Calculated properties

Ta in Im-3m, random distribution of I on the Ta sublattice, concentration of 3.0 per 100 host sites / r2SCAN on PBEsol geometries / rough share of the projected density of states at the Fermi level (on Ta) 99 % / rough share of the projected density of states at the Fermi level (on I) 1 %